[GGA-PBEsol] FeNiB₂(0 1 0) slab in #38, 7.1 Å slab: ⟨dNN⟩ = 1.925 angstrom, film thickness t from the outermost nuclear positions = 5.680 angstrom, smallest interatomic separation = 1.751 angstrom
[GGA-PBEsol] Co₃Ag in #59: total magnetic moment per atom = 1.32 μ_B/atom
[MACE-MPA-0 (machine-learned potential)] GaAlO₃ in #155: V/N = 9.3 Å3/atom
[vdW-DF-cx] TaNbCTe(1 0 0) slab in #44, 6.4 Å slab (remark: doubtful: it includes the strain energy of another functional's geometry): surface energy γ = 1.21 J m⁻²
[PBEsol+D3] MgCdCl₄ in #12, 2D form, 1-layer: E_form = -1.59 eV atom⁻¹
[r²SCAN] cubic SrCl₂, Lu substitutional on Sr, 1 in every 16 substituted: maximum local spin moment = 0.416 Bohr magnetons
[revTPSS] Ta2NbWO6 in Cm (remark: doubtful: it includes the strain energy of another functional's geometry): ΔE_mix vs. Cm TaNbO₃ and Cm TaWO₃ = 0.188 meV per atom
[WC] MnBi2Te4, neutral Bi-on-Te antisite (next to 3 Mn) in a sheet, under +0.8% of biaxial strain in its plane, 28-atom cell: calculated widest DOS gap near the Fermi level EF = 0.450 eV, calculated E_LUMO − E_HOMO = 0.000 eV
[HSE06@PBE] Al3PAs2 in I-4m2, (100) surface, 3.9 Å film: calculated band gap = 2.70 eV
[LDA (VWN)] Zr₃NbTi₄Si₈ in #25: density of states within about 0.4 eV of the Fermi energy = 0.589 states/eV per atom
[GGA-PBE] rutile HfO₂(0 0 1) slab, 8.0 Å slab: calculated band gap = 3.31 eV [lab value: bulk HfO2 (amorphous): band gap = 5.7 eV (electron energy loss spectroscopy)]
[GGA-PBEsol] NiPt(101̄0) slab in #166, 3.9 Å slab: surface energy γ = 2.27 J m⁻²